DFT results

At the PBEsol level, CdPbTe₂ (space group #123) shows a formation energy from the elements of -0.28 eV/atom.